Simulation summary

[HSE06-D3(BJ)//r2SCAN+rVV10] amorphous SiO2 with 4.1 OH per nm², reaction [CHO2]* + MoO2Cl2 → Cl* + [CHO2]MoO2Cl at a full inhibitor layer of HCOOH (bound by HCOOH + OH* → CHO2* + H2O; 4.1 per nm²), less one molecule per cell,, 1.45 nm² cell (remark: not checked against measurements; one patch of a glass that a learned potential made; the slab has a lower form): transition-state energy (relative to the separated reactants) = 0.72 eV, activation barrier (from the adsorbed state) = 1.85 eV, reaction energy (from the separated reactants to the adsorbed products) = -0.20 eV, reaction energy (from the separated reactants to the separated products) = 0.44 eV
[r2SCAN+rVV10] clean W(110), reaction Ru(EtCp)(dmpd) → C14H19Ru* + H* (by C-H scission; Ru(EtCp)(dmpd) = (2,4-dimethylpentadienyl)(ethylcyclopentadienyl)ruthenium), 1.13 nm² cell (remark: this method missed its lab check on barriers; from a constrained structure, not a true saddle): transition-state energy (relative to the separated reactants) = -2.20 eV
[optB88-vdW//r2SCAN+rVV10] m-ZrO2(-111) hydroxylated with 4.5 bridging OH nm⁻², reaction [C6H6N]* + MoCl5 → Cl* + [C6H6N]MoCl4* at a full inhibitor layer of aniline (bound by aniline + OH* → C6H6N* + H2O; 2.3 per nm²), 1.33 nm² cell (remark: not checked against measurements; from a constrained structure, not a true saddle): transition-state energy (relative to the separated reactants) = -1.28 eV, activation barrier (from the adsorbed state) = 0.57 eV
[optB88-vdW//r2SCAN+rVV10] clean Cu(111), reaction Hf(OiPr)4 → C12H27HfO4* + H* (by C-H scission; Hf(OiPr)4 = tetraisopropoxohafnium) at a full inhibitor layer of butanethiol (bound by BuSH → C4H9S* + ½ H2; 6.1 per nm²), less one molecule per cell,, 1.48 nm² cell (remark: not checked against measurements; an unconfirmed saddle): transition-state energy (relative to the separated reactants) = 0.61 eV, activation barrier (from the adsorbed state) = 1.87 eV, shift of the transition-state energy by the inhibitor (inhibited less uninhibited surface, each at its best site) = 1.30 eV
[optB88-vdW//r2SCAN+rVV10] amorphous Al2O3 with 7.2 OH/nm², reaction O-H* + MoO2Cl2 → O-MoO2Cl* + HCl at a full inhibitor layer of HCOOH (bound by HCOOH + OH* → CHO2* + H2O; 4.5 per nm²), less one molecule per cell,, 1.11 nm² cell (remark: not checked against measurements; an unconfirmed saddle; one patch of a glass that a learned potential made; the slab has a lower form): transition-state energy (relative to the separated reactants) = 0.24 eV, activation barrier (from the adsorbed state) = 1.18 eV
[rev-vdW-DF2//r2SCAN+rVV10] clean Ru(0001), reaction Ru(tmm)(CO)3 → Ru(tmm)(CO)2* + CO* (Ru(tmm)(CO)3 = tricarbonyl(trimethylenemethane)ruthenium) at a full inhibitor layer of 3-hexyne (bound by hexyne → C6H9* + ½ H2; 3.2 per nm²), less one molecule per cell,, 1.57 nm² cell (remark: not checked against measurements; the inhibitors move aside, over an unknown barrier; the top may be a constrained point on the way into the layer): transition-state energy (relative to the separated reactants) = 1.13 eV, shift of the transition-state energy by the inhibitor (inhibited less uninhibited surface, each at its best site) = 4.46 eV
[ωB97M-V//r2SCAN+rVV10] amorphous Si3N4 with 4.3 NH2 and 4.3 NH per 100 Å² of surface, reaction [C5H7O2]* + Hf(MeCp)2Me(OMe) → Me* + [C5H7O2]Hf(MeCp)2(OMe) (Hf(MeCp)2Me(OMe) = methoxo(methyl)bis(methylcyclopentadienyl)hafnium) at a full inhibitor layer of acetylacetone (enol) (bound by Hacac + NH2* → C5H7O2* + NH3; 3.4 per nm²), 1.16 nm² cell (remark: not checked against measurements; from a constrained structure, not a true saddle; its edge-sharing tetrahedra may be unusually reactive; one patch of a glass that a learned potential made; the slab has a lower form): transition-state energy (relative to the separated reactants) = 5.05 eV, activation barrier (from the adsorbed state) = 5.97 eV
[HSE06-D3(BJ)//r2SCAN+rVV10] Cu2O(100) with 5.6 bridging OH/nm² (model of native copper oxide), reaction Hf(NMe2)4 → Hf(NMe2)3* + NMe2* (Hf(NMe2)4 = tetrakis(dimethylamido)hafnium) at a full inhibitor layer of butylphosphonic acid (bound by BuPO3H2 + OH* → PC4H10O3* + H2O; 5.6 per nm²), 1.43 nm² cell (remark: not checked against measurements; a surface atom is drawn up, over an unknown barrier; an inhibitor lifts off the surface, over an unknown barrier; from a constrained structure, not a true saddle; includes a rearrangement of the surface; its electronic state is in doubt): transition-state energy (relative to the separated reactants) = 6.72 eV, activation barrier (from the adsorbed state) = 7.28 eV
[r2SCAN+rVV10] amorphous HfO2 with 6.7 OH/nm², reaction OH* + Hhfac → hfac* + H2O (Hhfac = hexafluoroacetylacetone (enol)), 1.19 nm² cell (remark: this method missed its lab check on barriers; one patch of a glass that a learned potential made): transition-state energy (relative to the separated reactants) = -1.49 eV, largest barrier from a minimum on the path itself = 0.13 eV
[HSE06-D3(BJ)//r2SCAN+rVV10] amorphous Ta2O5 with 4.7 OH/nm², reaction Ru(acac)2(CO)2 → Ru(acac)(CO)2* + acac* (Ru(acac)2(CO)2 = bis(acetylacetonato)dicarbonylruthenium), 1.27 nm² cell (remark: r2SCAN+rVV10 missed its lab check on barriers; from a constrained structure, not a true saddle; one patch of a glass that a learned potential made; the slab has a lower form): transition-state energy (relative to the separated reactants) = -0.12 eV
[r2SCAN+rVV10] pristine TiN(100), reaction Si2Cl6 → SiCl3* + SiCl3*, 1.16 nm² cell (remark: this method missed its lab check on barriers): transition-state energy (relative to the separated reactants) = -2.48 eV
[rev-vdW-DF2//r2SCAN+rVV10] clean Mo(110), reaction GaMe3 → C3H8Ga* + H* (by C-H scission; GaMe3 = trimethylgallium) at a full inhibitor layer of (dimethylamino)trimethylsilane (bound by SiMe3(NMe2) → SiC5H14N* + ½ H2; 2.0 per nm²), 1.54 nm² cell (remark: not checked against measurements; other bonds change too; the inhibitors move aside, over an unknown barrier; the top may be a constrained point on the way into the layer): transition-state energy (relative to the separated reactants) = 0.38 eV, shift of the transition-state energy by the inhibitor (inhibited less uninhibited surface, each at its best site) = 1.58 eV
[rev-vdW-DF2//r2SCAN+rVV10] amorphous TiO2 with 4.1 OH/nm², reaction O-H* + MoO2Cl2 → O-MoO2Cl* + HCl at a full inhibitor layer of ethanol (bound by EtOH + OH* → C2H5O* + H2O; 4.1 per nm²), less one molecule per cell,, 1.46 nm² cell (remark: not checked against measurements; from a constrained structure, not a true saddle; one patch of a glass that a learned potential made; the products lie above the transition state): transition-state energy (relative to the separated reactants) = -0.08 eV, shift of the transition-state energy by the inhibitor (inhibited less uninhibited surface, each at its best site) = 0.54 eV
[rev-vdW-DF2//r2SCAN+rVV10] amorphous WO3 with 4.1 × 10¹⁴ OH/cm² (model of W native oxide), reaction O-H* + Ru(tmm)(CO)3 → O-Ru(CO)3(tmm·H)* (Ru(tmm)(CO)3 = tricarbonyl(trimethylenemethane)ruthenium) at a full inhibitor layer of acetic acid (bound by AcOH + OH* → C2H3O2* + H2O; 3.4 per nm²), 1.46 nm² cell (remark: not checked against measurements; an unconfirmed saddle; one patch of a glass that a learned potential made): transition-state energy (relative to the separated reactants) = 0.90 eV, activation barrier (from the adsorbed state) = 1.54 eV, shift of the transition-state energy by the inhibitor (inhibited less uninhibited surface, each at its best site) = 0.55 eV
[r2SCAN+rVV10] Si27C18O45H54 model of organosilicate glass (SiCOH) with a methyl-to-silicon ratio of 2:3, reaction Si-CH3 + HBr → Si-Br + CH4 of one molecule with one Si-CH3 bond, at one 1.83 Å bond picked for a low transition state, with the attacked Si bonded to 3 O and 1 C, and the leaving C to 3 H and 1 Si at angles of 110°, 110° and 113° to the bond (remark: barely checked against measurements; the glass is a bond-switching model; probably about 0.2 eV too low, to judge by coupled cluster on molecules): transition-state energy (relative to the free gas and the empty glass) = 1.18 eV, activation barrier (from the molecule's lowest state beside the bond) = 1.53 eV
[rev-vdW-DF2 on r2SCAN+rVV10 geometries] amorphous SrTiO3, reaction Ti-O + H2O → Ti-OH + H-O of one molecule with one Ti-O bond, at one 1.76 Å bond picked for a low transition state, with the attacked Ti bonded to 5 O, and the leaving O to 1 Ti and 2 Sr at angles of 96° and 141° to the bond (remark: barely checked against measurements; a learned potential made the glass; other bonds change too; probably about 0.2 eV too low, to judge by coupled cluster on molecules; the search is unsure in glasses with a metal; the attacked bond doesn't fully break): transition-state energy (relative to the free gas and the empty glass) = -0.29 eV